DFT results

Ga$_{2}$Al$_{3}$P$_{4}$As in #44 was studied in HSE03, where its calculated band gap equals 2.0 eV.

Ta2O5 in C2/m was studied in PBEsol, where its hole mass (harmonic mean over directions) equals 2.181 m_e.

Within PBEsol, intermetallic AgCuNiAl in #216 is found to have a volume of 13 Å³/atom.

Within MACE-MPA-0 (machine-learned potential), the chromium tantalum niobium carbide CrTaNbC$_{3}$ in #156 is found to have an energy of formation of -0.4 eV/atom.

Within GW (G0W0@PBEsol), rock-salt NaCl in #225 (-1% strain applied along the [001] axis) is found to have a calculated smallest direct gap of 8.018 eV. Measurements on unstrained NaCl (NaCl structure, Fm-3m) find a band gap of 8.6 eV.

Within PBE, PbSnO$_{3}$ (lead metastannate) in #161 (remark: doubtful: the cells may differ in a second way, such as a distortion that only some of them made, so their differences needn't come from the stated change) is found to have a mean distance to the nearest neighbour of 2.181 Å.

Within PW91, a freestanding sheet of W$_{3}$S$_{4}$Se$_{2}$ (+3% equibiaxial in-plane strain) is found to have a calculated band gap of 1.3 eV.

Within PET-MAD-S 1.6 (machine-learned potential), simple cubic antimony is found to have a shear modulus (Hill average) of 25.93 GPa, a Young's modulus (Hill average) of 66.85 GPa, an elastic constant C11 of 128.4 GPa, an elastic constant C12 of 15.02 GPa, an elastic constant C44 of 14.42 GPa and a Poisson's ratio (Hill average) of 0.289. Measurements on Sb (R-3m) find a shear modulus of 19 GPa, a Young's modulus of 77.5 GPa and a Poisson's ratio of 0.251.

Within PBEsol+D3(BJ), natrite (soda ash) (under biaxial strain of -0.75% in the (001) plane) (remark: doubtful) is found to have a hole mass (harmonic mean over directions) of 2.750 m_e.

cubic magnesium phosphide was studied in RPBE, where its calculated band gap equals 1.8 eV. When it is measured, the band gap is 1.6 eV (approximate value).

Within PBE, a freestanding sheet of Zr$_{2}$TiS$_{3}$Se$_{3}$ is found to have an ionization energy of 5.7 eV.

MnS$_{2}$ (manganese disulfide) in #205 was studied in PBE, where its density of states within about 0.4 eV of the Fermi level equals 0.534 states/eV per atom, its spin polarisation near the Fermi level equals -94.39 % and its largest spin moment on one atom equals 1.073 μB. Measurements on MnS2 (pyrite, Pa-3) find an ordered moment of 5 μB (for Mn).

Within LDA, AlSb$_{2}$AsTe$_{5}$ in #156 (remark: doubtful) is found to have a density of states within about 0.2 eV of the Fermi level of 0.224 states/eV per atom.

Within MACE-MPA-0 (machine-learned potential), CdZnSi$_{2}$O$_{6}$ in #146 is found to have a shear modulus (Hill average) of 54.84 GPa, a Young's modulus (Hill average) of 140.1 GPa, an elastic constant C11 of 337.1 GPa, an elastic constant C12 of 132.3 GPa, an elastic constant C13 of 36.78 GPa and an elastic constant C33 of 91.14 GPa.

Within PBE, the barium calcium titanium oxide BaCaTi$_{2}$O$_{6}$ in #99 (remark: doubtful) is found to have a mean electron mass of 0.71 m_e.

Within HSE03, the indium gallium sulfide InGaS$_{2}$ in #187 is found to have a calculated band gap of 1.7 eV.